crystal, symmetry, case, method, remark, result
diamond cubic Si, -, "complex of a fluorine interstitial and antimony at a substitutional site (F_i–Sb_Si), charge 0, atom: Si with 1 F at 1.76 Å, 3 Si at 2.36 Å and 1 Sb at 2.71 Å, 1.8 Å from the defect", PBEsol ΔSCF on r²SCAN geometries, such values missed their lab check; one k-point can split like atoms by about 0.3 eV; the frozen core may make Si's shifts 10 to 20% too large, core-level Si 2p binding-energy shift (relative to the perfect crystal) 0.51 eV
CH3C(CH2)CH3 adsorbed on the Ir (111) facet, -, -, detailed balance with unit sticking on optB88-vdW//rev-vdW-DF2, the same calculation in rev-vdW-DF2 missed its lab check on binding energies, log10 of the desorption rate constant in s⁻¹ (200 °C) 4.6; log10 of the desorption rate constant in s⁻¹ (300 °C) 6.8; log10 of the desorption rate constant in s⁻¹ (400 °C) 8.4
LaF3(0001), -, "reaction La* + 3 F* + 2 SiBr4(g) → La vacancy + LaFBr2(g) + 2 SiFBr3(g) at a top La atom (originally bonded to 9 F), 1.33 nm² cell", RPBE//r²SCAN+rVV10, r2SCAN+rVV10 missed its lab check on which materials etch, overall reaction energy per atom removed 2.19 eV
second intermediate in the aqueous cleavage of the Ge-O bond of Ge(OH)3-OH by HF, -, "3 further explicit waters, etchant at 1 mol/L, associative path; at this point: adduct", ωB97M-V/SMD//B3LYP-D4, -, Ge-O Wiberg bond order (bond to the leaving group) 0.71; intrinsic atomic orbital charge on the central Ge 1.79 e; intrinsic atomic orbital charge on the leaving O -0.84 e; Ge-F Wiberg bond order (new bond) 0.51
"reaction Si(GeH3)(OH)2-H + F⁻ (Si-H cleavage, aqueous, SiGe cluster model)", -, "3 further explicit waters, etchant at 1 mol/L, associative path", PBE0-D3(BJ)/SMD//B3LYP-D4, this method missed its lab check, "Gibbs energy barrier at 25 °C (largest rise from the reactants or any minimum reached first) 66.9 kJ/mol; log10 of the Eyring rate per bond in s⁻¹ (25 °C, 1 mol/L of etchant) 1.1"
the gas-phase dissociation GaMe2Cl⁺ → GaMe2⁺ + Cl, -, -, ωB97M-V//ωB97X-D3(BJ), not checked against measurements, dissociation energy at 0 K 1.20 eV
"(Al, F)-codoped Hf0.5Zr0.5O2 in the antipolar Pbca structure (12.5% cation and 6.25% anion substitution, respectively)", -, "stress-free, one quasi-random Hf14Zr14Al4O60F4 cell", HSE06 on r²SCAN+rVV10 geometries, not checked against measurements; a more distorted form of the stress-free polar phase is lower, energy relative to the polar Pca21 phase 21.1 meV per formula unit
clean NiSi(010) slab (Miller indices referred to the Pnma cell with b shortest), -, "surface Si atom (bonded to 4 Ni and Si, and to Si of the adsorbate; 0.1 Å above the adsorbate-free surface's top heavy atom) beside reacted SiF4 (split into F3Si (on Si) and F (on Si)), coverage 0.89 per nm²", RPBE ΔSCF on r²SCAN+rVV10 geometries, "its lab check passed, but had no case like this; the thin slab distorts; the surface is metastable, as it has a lower form; other products may be lower", "core-level Si 2p3/2 binding energy (from the Fermi level, calibrated to one measured line) 99.16 eV; core-level Si 2p3/2 binding-energy shift (relative to the substrate's own line) -0.51 eV"
"fluorinated α-Al2O3(0001), θ(F) = 15.3 nm⁻²", -, "ligand transfer F* + AlCl(CH3)2 → Cl* + AlF(CH3)2, which hands Cl to a top Al atom (originally bonded to 3 O and 3 F), 1.37 nm² cell", HSE06-D3(BJ)//r²SCAN+rVV10, not checked against measurements; a surface atom is also pulled from its site, "reaction energy (from the separated reactants to the adsorbed products, before desorption) 0.68 eV"
gaseous Zr(NH2)3, -, name: triamidozirconium, ωB97M-V//ωB97X-D3(BJ), -, change in the cation's energy on relaxing from the neutral's geometry -0.15 eV
wurtzite GaN alloyed with Sc at 16.7% of the cation sites, -, "(0001) film at +2% biaxial strain, one quasi-random Ga40Sc8N48 cell", r²SCAN+rVV10, not checked against measurements, electromechanical coupling kt² 8.7 %
gas-phase reaction Ti(iPr)(NMe2)3 → Ti(NMe2)3 + iPr, -, -, r²SCAN-D4//PBE0-D3(BJ), -, bond dissociation enthalpy at 298 K 222.9 kJ/mol
"a-InGaZnO4 (low density, 5.53 g/cc)", -, "O atom (bonded to 1 In and 2 Ga at 1.80 to 2.25 Å), defect-free, quenched sample 1", LAK on r²SCAN geometries, such values missed their lab check; a learned potential made the glass, quadrupole coupling C_Q of ¹⁷O 4.34 MHz
4H-SiC, -, "complex of a boron-on-silicon substitution and an aluminum-on-silicon substitution (BSi–AlSi), 4H polytype, charge -1, Cs symmetry, local vibrational mode: the 2nd highest of 3, mostly of atoms other than the defect's B, in a phonon gap", DFT-r2SCAN, "its lab check passed, but had no case like this", harmonic wavenumber 711 cm-1; harmonic wavenumber (¹⁰B in place of ¹¹B at the defect's B) 713 cm-1
CH3C(O)NCH2* + O* → CH3C(O)NCH* + OH* step on the (111) surface of Cu, -, -, harmonic transition-state theory on rev-vdW-DF2, this method missed its lab check on barriers, "log10 of the forward rate constant in s⁻¹ (200 °C, per site at unit coverages) 4.2; log10 of the forward rate constant in s⁻¹ (300 °C, per site at unit coverages) 5.8; log10 of the forward rate constant in s⁻¹ (400 °C, per site at unit coverages) 7.0; log10 of the backward rate constant in s⁻¹ (300 °C, per site at unit coverages) 6.7"
C-covered RhAl(110) surface with Al/Rh termination (atomic C adlayer), -, 1.01 nm² cell, r²SCAN+rVV10//rev-vdW-DF2, not checked against measurements, "mean formation energy per adsorbate (1.0 per nm², against CH4(g) and H2(g)) 3.01 eV; mean formation energy per adsorbate (4.0 per nm², against CH4(g) and H2(g)) 3.10 eV; mean formation energy per adsorbate (5.9 per nm², against CH4(g) and H2(g)) 3.39 eV"
perovskite SrTiO3 with 2 N substituting for O and 1 O vacancy per 8 formula units, -, "lowest arrangement found, stress-free, space group Pm, pseudocubic axes a ≤ b ≤ c", PBEsol on r²SCAN+rVV10 geometries, this method missed its lab check, optical permittivity along a 6.22; optical permittivity along b 6.27; optical permittivity along c 6.44
cubic AlP, -, "antimony-on-aluminum substitution (SbAl), neutral, 1e20 defects/cm³, 300 K, relaxation-time approximation", PBEsol (partly with r²SCAN force constants) + T-matrix and Boltzmann transport, "the same calculation in r2SCAN missed its lab check; from a small supercell, whose images affect the defect strongly; the force constants are rough", phonon frequency (below which 50% of the heat is carried) 3.8 THz; phonon mean free path (below which 50% of the heat is carried) 47 nm
gas-phase dissociative electron attachment e⁻ + GeH2(NMe2)2 → GeH(NMe2)2⁻ + H, -, -, r²SCAN-D4//ωB97X-D3(BJ), not checked against measurements, thermochemical threshold energy at 0 K 1.68 eV
monoclinic (P21/c) Hf0.5Zr0.5O2 with V on 12.5% of the cation sites and compensating vacancies on 3.12% of the cation sites, -, "stress-free, one quasi-random Zr14Hf13V4O64 cell", DFT-r2SCAN, not checked against measurements, shortest edge of the pseudocubic cell 5.095 Å; middle edge of the pseudocubic cell 5.139 Å; longest edge of the pseudocubic cell 5.354 Å
Ag, #225, palladium at a substitutional site (PdAg), LAK + defect scattering theory, -, residual resistivity in the dilute limit 0.357 μΩ cm per at.%
solid Al(C4H14BN2)2H (C4H14BN2 has SMILES CN(C)[BH2-]N(C)C), -, "molecular crystal, space group Pnn2, 2 formula units per primitive cell, an ordered model of a disordered crystal", rev-vdW-DF2, -, density 1.052 g/cm³; shortest lattice constant 6.355 Å; middle lattice constant 10.052 Å; longest lattice constant 11.368 Å
amorphous HfAl2O5 network, -, "reaction Al-O + NH3 → Al-NH2 + H-O of one molecule with one Al-O bond, at one 1.83 Å bond picked for a low transition state and for a low product, with the attacked Al bonded to 4 O, and the leaving O to 2 Al and 1 Hf at angles of 109° and 132° to the bond", PBE0-D3(BJ) on r²SCAN+rVV10 geometries, "barely checked against measurements; a learned potential made the glass; other bonds change too; probably about 0.2 eV too low, to judge by coupled cluster on molecules; the search is unsure in glasses with a metal; includes the molecule's move from another atom, where it may react more easily", activation barrier (from the molecule's lowest state beside the bond) 0.84 eV
gaseous V(SH)2, -, name: bis(sulfanyl)vanadium, ωB97M-V//ωB97X-D3(BJ), spin-contaminated, V 3d share of the orbital emptied by vertical ionization 76 %; V 4s share of the orbital emptied by vertical ionization 17 %; S 3p share of the orbital emptied by vertical ionization 6 %; root-mean-square radius of the orbital emptied by vertical ionization 1.2 Å
zinc-blende CdS, #216, "ruthenium interstitial (Ru_i), with the pure elements as reservoirs", DFT-HSE06, a lower state may be missing; a hybrid suits this metal reservoir poorly; not checked against measurements, formation energy with Fermi level in mid gap 2.46 eV; most stable charge with Fermi level in mid gap 1 e; formation energy with Fermi level at valence band top (charge +3) 0.36 eV; formation energy with Fermi level at valence band top (charge +2) 0.44 eV; formation energy with Fermi level at valence band top (charge +1) 1.41 eV; formation energy with Fermi level at valence band top (charge 0) 3.44 eV
RhCl(PF3)2* → Rh(PF3)2* + Cl* on Rh(111) precovered with 6.4 Cl/nm², -, 1.57 nm² cell, RPBE//rev-vdW-DF2, -, "energy of the transition state less that on the clean surface, both relative to the gas 2.19 eV"
C-type Y2O3, -, "Ge_i migration, path: the lowest for long-range travel, charge 0", DFT-PBEsol, a rival form or path lies close; not checked against measurements, migration volume (positive if pressure raises the barrier) 1.1 Å³; slope of the migration barrier with tensile biaxial strain in the (001) plane (minimum over orientations) -142 meV/%; slope of the migration barrier with tensile biaxial strain in the (001) plane (maximum over orientations) 137 meV/%; slope of the migration barrier with tensile strain under uniaxial stress along [110] (minimum over orientations) -85 meV/%; slope of the migration barrier with tensile strain under uniaxial stress along [110] (maximum over orientations) 90 meV/%
pseudomorphic Nb overlayer on Al(111), -, -, rev-vdW-DF2, the same calculation in r2SCAN+rVV10 missed its lab check on wetting; the program warned about an electronic state, binding energy per atom of the first monolayer against free atoms (positive if bound) 6.65 eV
gaseous CH2NH2, -, name: aminomethyl radical, binary-encounter-Bethe (BEB) theory on Hartree-Fock orbitals with an ωB97M-V threshold, not checked against measurements, total electron-impact ionization cross section at 50 eV 5.16 Å²; total electron-impact ionization cross section at 70 eV 5.49 Å²; total electron-impact ionization cross section at 100 eV 5.36 Å²; total electron-impact ionization cross section at 200 eV 4.28 Å²; total electron-impact ionization cross section at 500 eV 2.52 Å²; total electron-impact ionization cross section at 1000 eV 1.53 Å²
borophosphosilicate glass with three B and two P to 14 Si, -, -, r²SCAN+rVV10, the glass is a bond-switching model, density 2.26 g/cm³
amorphous oxide with a metal composition of In:Ga:Zn = 1:3:2, -, "In atom (neighbours O at 2.03, 2.03, 2.04 and 2.09 Å; nearest metal Zn at 2.91 Å; 4.6 Å from the defect) at an O vacancy (charge +1; the missing O was bonded to 2 Ga and 1 Zn; nearest metals Ga at 1.9 Å, Ga at 1.9 Å, Zn at 2.8 Å, Ga at 3.2 Å and Ga at 3.3 Å)", LAK on r²SCAN geometries, not checked against measurements; a learned potential made the glass; the isotropic part lacks core polarization; this form is never the stable one in HSE06, isotropic ¹¹⁵In hyperfine coupling 38.0 MHz; principal ¹¹⁵In hyperfine value (smallest in size) 33.4 MHz; principal ¹¹⁵In hyperfine value (middle in size) 33.6 MHz; principal ¹¹⁵In hyperfine value (largest in size) 47.1 MHz
quartz (SiO2), #154, "complex of an arsenic-on-silicon substitution and an arsenic-on-silicon substitution (AsSi–AsSi), charge +1, spin 1/2, about C1 symmetry, nucleus: Si with 4 O at 1.61 to 1.64 Å, 3.19 Å from the atom with the most spin", r²SCAN on HSE06 geometries, this charge is never the stable one; the isotropic part lacks core polarization, isotropic ²⁹Si hyperfine coupling a -31.1 MHz; axial ²⁹Si hyperfine coupling b (A∥ = a + 2b) -2.16 MHz